Crystal; Space group; Case; Method; Remark; ΔE relative to the Cmmm configuration [meV per atom]
W2TeO9; No. 74; Imma order with 44% unlike pairs; PBEsol; doubtful: it includes the strain energy of another functional's geometry; -7.752